DFT results

Al3 Ca2 Mg1 [R$\bar{3}$m] / r²SCAN / absorption cross section per unit volume of a small sphere in water from 400 to 700 nm 19 μm²/μm³ / absorption cross section per unit volume of a small sphere in water from 700 to 1350 nm 4.9 μm²/μm³
Pt7Sn [Fm-3m] / r²SCAN / absorption cross section per unit volume of a small sphere in water from 400 to 700 nm 15 μm²/μm³ / absorption cross section per unit volume of a small sphere in water from 700 to 1350 nm 3.1 μm²/μm³
LaNi4As3 [P4/mmm] / r²SCAN / absorption cross section per unit volume of a small sphere in water from 400 to 700 nm 23 μm²/μm³ / absorption cross section per unit volume of a small sphere in water from 700 to 1350 nm 6.9 μm²/μm³
RuRhCuGe [F-43m] / r²SCAN / absorption cross section per unit volume of a small sphere in water from 400 to 700 nm 17 μm²/μm³ / absorption cross section per unit volume of a small sphere in water from 700 to 1350 nm 7.0 μm²/μm³
O1 Sc3 Zn1 [C2/m] / r²SCAN / absorption cross section per unit volume of a small sphere in water from 400 to 700 nm 24 μm²/μm³ / absorption cross section per unit volume of a small sphere in water from 700 to 1350 nm 6.4 μm²/μm³
BaLaCu10 [Pmmm] / r²SCAN / absorption cross section per unit volume of a small sphere in water from 400 to 700 nm 25 μm²/μm³ / absorption cross section per unit volume of a small sphere in water from 700 to 1350 nm 4.4 μm²/μm³
Cu1 Pt1 Sb1 [Cmce] / r²SCAN / absorption cross section per unit volume of a small sphere in water from 400 to 700 nm 17 μm²/μm³ / absorption cross section per unit volume of a small sphere in water from 700 to 1350 nm 3.8 μm²/μm³
Au4 La2 Zn5 [Fmmm] / r²SCAN / absorption cross section per unit volume of a small sphere in water from 400 to 700 nm 20 μm²/μm³ / absorption cross section per unit volume of a small sphere in water from 700 to 1350 nm 5.4 μm²/μm³